r2SCAN+U predicts that CoMn2SiO4 (space group Cm) (at 600 K) has a median MFP of heat-carrying phonons of 7.2 nm, a median phonon group velocity (heat-carrying modes) of 2.8 km s⁻¹ and a median lifetime of the phonons responsible for heat conduction of 2.3 ps.
r2SCAN predicts that Gd6WO12 (space group R-3) (at 300 K) has a 50% thermal conductivity accumulation frequency of 49 cm-1 and a 90% thermal conductivity accumulation frequency of 135 cm-1.
r2SCAN + spin-orbit coupling predicts that holes in cubic ZnIn2S4 (space group Fd-3m) has a maximum PF/τ at 300 K of 38 ×10¹⁰ W/(m K² s), a maximum PF/τ at 600 K of 56 ×10¹⁰ W/(m K² s) and a maximum PF/τ at 900 K of 65 ×10¹⁰ W/(m K² s).
r2SCAN gives orthorhombic MgGaCrS₄ (space group Imma, No. 74) an average vibrational frequency of the magnesium atoms of 266 cm-1, an average vibrational frequency of the gallium atoms of 147 cm-1, an average vibrational frequency of the chromium atoms of 234 cm-1 and an average vibrational frequency of the sulfur atoms of 259 cm-1.